Simulation summary

Co2IrRh (100) (space group I-4m2), 7.2 Å slab
functional: DFT-PBEsol
surface energy per unit area: 3.0 J m⁻²

Be2Ag4SiGeTe8 (space group Amm2)
functional: DFT-PBEsol
enthalpy of formation: -0.1 eV/atom

MnTe2S6 (space group C2/m), sheet, 1 layer
functional: PBEsol+DMFT
largest screened d-shell local moment in the paramagnetic phase: 3.189 Bohr magnetons
highest instantaneous on-site magnetic moment of the d electrons: 3.417 Bohr magnetons

Bi2I2SSe, two-dimensional crystal
functional: HISS
remark: doubtful
E_vac − E_CBM: 4.4 eV

C4N4NbTa6W (space group Fmm2)
functional: DFT-PBEsol
DOS near EF (about ±0.4 eV): 0.440 states/eV per atom
ΔE_mix vs. Pmm2 Ta3NbC2N2 and Pmm2 Ta3WC2N2: -2.402 meV/atom

LiCrBr4 (space group P2/m)
functional: DFT-r2SCAN
magnetization M: 0.5 μB/atom

AgAuCoSn2 (11-20) (space group P3m1), 8.7 Å slab
functional: DFT-HSE06
DOS near EF (about ±0.2 eV): 0.300 states/eV per atom
spin polarization ratio near the Fermi energy: 3.48 %
highest spin moment of any atom: 1.990 Bohr magnetons

Na3Ba3PBi2 (space group P31m), neutral Na-on-Ba antisite, 27-atom cell, from the pure elements
functional: r2SCAN+rVV10
E_f: 2.0 eV

CuLa8Sn2 (010) (space group P-1), 6.4 Å slab
functional: HSE03
computed band gap: 0.0 eV

AgCrO3F (space group C2/m), P substituting for O (1-fold site), 1 in 12
functional: rVV10
net spin magnetic moment per cell: 1 Bohr magnetons
highest spin moment of any atom: 0.307 Bohr magnetons

WMoGe4, (110) film, about 9 Å thick, with V for the outermost Mo
functional: DFT-PBEsol
DOS near EF (about ±0.2 eV): 0.723 states/eV per atom
spin polarization ratio near the Fermi energy: -12.99 %
highest spin moment of any atom: 1.258 Bohr magnetons

AgAlS2 (space group R-3m)
functional: DFT-HSE06
computed band gap: 2.6 eV
experimental value: AgAlS2 (chalcopyrite, I-42d): band gap 3.13 eV

CuGa5Te8 (space group P-42m), neutral Te vacancy (next to 3 Ga), 28-atom cell, from the pure elements
functional: DFT-r2SCAN
E_f: 2.6 eV

Al5Co (space group P-3m1), point defect Pb_Al (site 2 of 3), 1-in-20 replacement
functional: DFT-r2SCAN
DOS near EF (about ±0.4 eV): 0.445 states/eV per atom
spin polarization ratio near the Fermi energy: -15.79 %
net spin magnetic moment per cell: 3.398 Bohr magnetons
highest spin moment of any atom: 1.136 Bohr magnetons

ordered Cd0.5Hg0.25Zn0.25Te (space group Pmm2), point defect Se_Te (next to 2 Cd, 1 Hg and 1 Zn), 1-in-16 replacement
functional: DFT-r2SCAN
cell length a: 4.532 Å
length of lattice vector b: 9.070 Å
c-axis lattice parameter: 6.440 Å
avg. dopant–NN distance (4 neighbors): 2.649 Å
relative change in volume per atom: -1.217 %

ordered WGe0.5Si1.5 (010) (space group Immm), 11.9 Å slab
functional: DFT-HSE06
workfunction: 4.5 eV

CaGa3Al (space group I4mm), Zn substituting for Al, 1 in 9
functional: optB88-vdW
remark: doubtful
DOS near EF (about ±0.4 eV): 0.257 states/eV per atom

1T'-TaTe2, point defect Ti_Ta (site 1 of 2), 1-in-9 replacement
functional: r2SCAN+D3(BJ)
ΔE_sub: -0.9 eV

ordered In0.5Ga0.25Al0.25P (space group Pm), neutral point defect V_P (site 3 of 8), 32-atom cell, μi = μi(pure element)
functional: DFT-HSE06
remark: doubtful: it includes the strain energy of another functional's geometry
E_f: 4.1 eV

CdS5SeZn5 (space group R3), neutral point defect Se_S (site 3 of 3), 48-atom host supercell
functional: DFT-HSE06
mean radial shift ⟨Δr⟩ of the defect's first neighbours (negative if inward): 0.087 Å
greatest distance moved by any host atom: 0.087 Å

MoTa3W2 (space group Cmmm)
functional: OFR2
DOS near EF (about ±0.4 eV): 0.778 states/eV per atom

OTi3Zn2 (001) (space group P4132), 8.4 Å slab
functional: DFT-r2SCAN
surface energy per unit area: 2.1 J m⁻²

Ag2NbPd9 (space group P4/mmm), neutral point defect Ag_Pd (site 2 of 4), 24-atom host supercell
functional: r2SCAN+D3(BJ)
DOS near EF (about ±0.4 eV): 0.676 states/eV per atom

CsHO (100) (space group Pnma), 11.0 Å slab
functional: DFT (LDA)
remark: doubtful: it includes the strain energy of another functional's geometry
surface energy per unit area: 0.3 J m⁻²

Au2Mg3Pt (101) (space group P4/mmm), 9.1 Å slab
functional: rev-vdW-DF2
workfunction: 4.0 eV

In2Al4As3Sb3 (space group P3m1), P substituting for As (site 1 of 3), 1 in 9
functional: TASK
computed width of the largest electronic gap close to EF: 0.917 eV
computed E_gap (HOMO-LUMO): 0.917 eV

ordered Hf0.5Zr0.25Ti0.25O2 (space group Imm2)
functional: DFT-PBEsol
computed band gap: 2.6 eV

CaITeTl (space group R3m), two-dimensional crystal, layer count 2
functional: rVV10
remark: doubtful
ionization potential (IP): 6.0 eV

BaIrP2Rh (100) (space group I-4m2), 3.9 Å slab
functional: DFT-PBEsol
remark: doubtful: the cells may differ in a second way, such as a distortion that only some of them made, so their differences needn't come from the stated change
workfunction: 4.5 eV

Ba4SrCa3 (space group P4/mmm), neutral Sr-on-Ba antisite, 32-atom cell
functional: DFT-r2SCAN
mean radial shift ⟨Δr⟩ of the defect's first neighbours (negative if inward): -0.049 Å
greatest distance moved by any host atom: 0.054 Å

NbSiY (space group P4/nmm), point defect Sc_Nb, 1-in-8 replacement
functional: DFT-r2SCAN
ΔE_sub: 0.1 eV

ZrTaC2 (space group Pmmn), (010) surface, 9.1 Å film
functional: BLYP
workfunction: 3.2 eV